## Mg4Ta2Ni3Pd3 [P4/mmm]
r²SCAN+rVV10 results
volume per atom: 15 A^3/atom

## ordered Mg0.5Zn0.5SnAs2 [No. 42]
PBEsol results
volume per atom: 26 A^3/atom